Calculated properties

Compound & Space group & Case & Method & Remark & Result \\
\hline
ordered Cd0.5Zn0.5O & Cm & neutral O monovacancy (site 4 of 6), 36-atom simulation cell & PBE & - & mean outward shift of the defect site's first shell of neighbours -0.054 Å; largest shift of a host atom 0.397 Å \\
potassium sodium zinc fluoride KNaZn2F6 & Fm-3m & - & PBE & - & volume 13.7 Å³/atom \\
tungsten telluride (WTe2) & Pmn2_1 & ultrathin sheet, 1-layer & PBE+D3(BJ) & - & formation energy 0.03 eV/atom \\
BeZnTa6Ga2 intermetallic & Amm2 & - & PET-OMat-S (machine-learned potential) & - & shear modulus (Hill average) 92.09 GPa; Young's modulus (Hill average) 234.4 GPa; highest zone-centre vibration of the computed cell 552.8 cm⁻¹; energy of mixing from BeTa3Ga and ZnTa3Ga in the C2/m structure 3.038 meV/atom; Poisson's ratio (Hill average) 0.273; longitudinal speed of sound in a polycrystal 4.695 km/s \\
Ti2W2Cu intermetallic & Cm & neutral Cu monovacancy, vs. pure elements, 25 atoms/cell & PBEsol & - & formation energy 1.76 eV \\
Al2B2N3P & Cm & (010)-oriented surface, t_film = 5.4 Å & r2SCAN & - & electron affinity 2.78 eV \\
galena (lead sulphide) & - & (001)-oriented surface, t_film = 8.9 Å & PBE & doubtful: it includes the strain energy of another functional's geometry & surface energy 0.24 J/m2 \\
NiAg2Cu2Al5 intermetallic & Cm & Sn substituting for Al (next to 4 Ag, 1 Cu and 1 Ni), 1 of 15 replaced & PBEsol & - & density of states within about 0.4 eV of the Fermi level 0.249 states/eV per atom \\
D019 lanthanum trialuminide & - & - & SevenNet-l3i5 (machine-learned potential) & - & highest zone-centre vibration of the computed cell 275.5 cm⁻¹ \\
In2NP & P3m1 & - & PBE & - & volume 21.5 Å³/atom \\
TaSi4C5 & Cm & - & PBE & - & density of states within about 0.4 eV of the Fermi level 0.249 states/eV per atom \\
chromium(III) iodide (CrI3) & - & ultrathin sheet & HSE06 & - & largest spin moment on one atom 3.155 μB \\
FePtNi2 & P-6m2 & - & EAM (force field) & - & lowest optical phonon at the zone centre (negative if imaginary) 70.28 cm⁻¹ \\
TeSe & P4/mmm & - & rev-vdW-DF2 & doubtful & energy of mixing from Te and Se in the Cmmm structure -39.11 meV/atom \\
ordered Mg0.5Zn0.5O & P3m1 & (11-20)-oriented surface, t_film = 9.8 Å & PBEsol+U & doubtful: it includes the strain energy of another functional's geometry & surface energy 1.25 J/m2 \\
Ag2P2Te5S & C2 & - & PET-OMat-S (machine-learned potential) & doubtful: it relaxed to a cell whose proportions differ from the given one's by over 8% & transverse speed of sound in a polycrystal 1.044 km/s; elastic Debye temperature 114.2 K \\
Mg3STe2 & P-3m1 & (11-20) surface, 10.0 Å film & HSE06 & - & theoretical band gap 1.20 eV \\
GeSiCSn & P3m1 & (11-20)-oriented surface, t_film = 7.4 Å & PBEsol & - & mean distance to the nearest neighbour 2.050 Å; distance between the film's outermost nuclei 6.896 Å; shortest distance between two atoms 1.780 Å \\
hafnium nickel arsenide HfNi4As2 & P4_2/mnm & - & revTPSS & - & theoretical band gap 0.00 eV \\
Ge3Si2C & Imm2 & - & r2SCAN & - & density of states within about 0.4 eV of the Fermi level 0.043 states/eV per atom \\
gamma-TiAl & P4/mmm & (110) surface, 12.0 Å film & r2SCAN & doubtful: it includes the strain energy of another functional's geometry & surface energy 1.77 J/m2 \\
millerite (NiS) & R3m & Cu substituting for Ni, 16.7% Cu & PBE & - & density of states within about 0.4 eV of the Fermi level 0.582 states/eV per atom \\
ZrSSe & P3m1 & ultrathin sheet, 1-layer & LDA & doubtful & electron affinity 5.48 eV \\
ordered Sn0.5Si0.5O2 & Cmmm & (010)-oriented surface, t_film = 6.4 Å & PBE0@PBE & - & electron affinity 5.02 eV \\
lithium silver tantalum oxide LiAgTa2O6 & R32 & - & LDA & - & elastic Debye temperature 428.9 K \\
full-Heusler Co2FeAl & - & (110)-oriented surface, t_film = 6.0 Å & PBE & - & density of states within about 0.2 eV of the Fermi level 0.809 states/eV per atom; spin polarisation near the Fermi level -37.67 %; largest spin moment on one atom 2.720 μB \\
Au5Cd8 intermetallic & I-43m & neutral native Au interstitial, 26-atom simulation cell & r2SCAN & doubtful & density of states within about 0.4 eV of the Fermi level 0.212 states/eV per atom \\
ordered Ge0.1Si0.9 & R3m & As substituting for Si (site 5 of 9), 1 of 36 replaced & r2SCAN & - & lattice constant a 3.869 Å; lattice constant c 47.13 Å; mean distance from the doped site to its 4 nearest neighbours 2.435 Å; change in volume per atom 0.068 % \\
xenotime-type lutetium orthophosphate & - & (110)-oriented surface, t_film = 7.2 Å & PET-OMat-S (machine-learned potential) & - & surface energy 0.91 J/m2 \\
magnesium zinc oxide Mg2ZnO3 & P-3m1 & (10-10)-oriented surface, t_film = 7.8 Å & PBEsol & - & ionization potential 4.06 eV \\
lithium tin nitride Li2SnN2 & P-3m1 & (11-20)-oriented surface, t_film = 8.1 Å & revPBE+D3(BJ) & doubtful: it includes the strain energy of another functional's geometry & surface energy 2.24 J/m2 \\
ordered Ga0.5Al0.5N & P4/mmm & (110)-oriented surface, t_film = 18.6 Å & LDA & - & ionization potential 4.67 eV \\